First-principles data

Experiment gives Si2V (P6222) a work function of 3.2 eV (298 K). With PBEsol, we obtain for the hexagonal Si2V(11-20) surface (7.5 Å thick film) an electron work function of 4.44 eV.

With PBEsol, we obtain for monoclinic CuHg2Mg15Rh3 [C2/m] a density of electronic states g(E) within roughly 0.4 eV on either side of the Fermi level of 0.434 states/eV per atom and a ΔH_mix relative to Mg5RhCu (P4/mmm) and Mg5RhHg (P4/mmm) of 2.972 meV atom⁻¹.

With HSE06, we obtain for tetragonal SSiU [P4/nmm] a net spin moment of 0.69 μB/atom.

With HSE06, we obtain for the monoclinic Co3In2O8(110) surface [C2/m] (4.9 Å thick film) (remark: doubtful: it includes the strain energy of another functional's geometry) a surface energy of 1.16 J m-2.

Calculations on tetragonal Al3Co2Pd [P4/mmm] with GAM yield a density of electronic states g(E) within roughly 0.2 eV on either side of the Fermi level of 0.426 states/eV per atom.

Calculations on a neutral Pd vacancy (10-fold site) in Pd3Pb2Te2 [Pmmn] (28-atom cell) with HSE06 yield a density of electronic states g(E) within roughly 0.4 eV on either side of the Fermi level of 0.248 states/eV per atom.

With PET-OMat-S (machine-learned potential), we obtain for neutral Nb on the Ta site (14-fold site) in tetragonal Mo2NbTa3 [P4/mmm] (24-atom host supercell, chemical potentials taken from the elemental phases) an E_form of 0.07 eV.

With r²SCAN+SOC, we obtain for neutral Nb on the W site in monoclinic NbS3TeW [Pm] (36-atom host supercell, chemical potentials taken from the elemental phases) (remark: doubtful: it includes the strain energy of another functional's geometry) an E_form of -1.07 eV.

Calculations on the (100) surface of MgCd2O3 [Cmc21] (10.5 Å film) with r2SCAN yield a surface energy of 1.03 J m-2.

With HSE06, we obtain for triclinic C35Si33Zn2 [P1] (middle impurity pair) a theoretical largest energy gap near the Fermi level of 1.982 eV, a theoretical highest occupied to lowest unoccupied eigenvalue gap of 0.000 eV, a cell spin magnetic moment of 4 Bohr magnetons and a highest spin magnetic moment among all atomic sites of 0.353 Bohr magnetons.

With BEEF-vdW, we obtain for Cd at the Ta position (site 3 of 3) in 4Ha-Se2Ta (on 1 of 12 sublattice sites) a density of electronic states g(E) within roughly 0.4 eV on either side of the Fermi level of 0.618 states/eV per atom.

With HSE06, we obtain for hexagonal AsLaPt [P-6m2] a theoretical band gap Eg of 0.00 eV.

Calculations on a substitutional Cd atom in fcc Co (on 1 of 27 sublattice sites) with PBEsol yield a substitution energy of 1.26 eV.

Calculations on rhombohedral CGaTi6 [R-3] with r2SCAN yield a cell volume per atom of 15.5 Å3/atom.

With HISS, we obtain for the monoclinic As2BaMnO8(100) surface [C2/m] (8.1 Å thick film) (remark: not the ground state) an electron affinity (EA) of 5.34 eV.

With r2SCAN, we obtain for Sr2Ni4AlGe3 [P-4m2] a density of electronic states g(E) within roughly 0.4 eV on either side of the Fermi level of 0.663 states/eV per atom.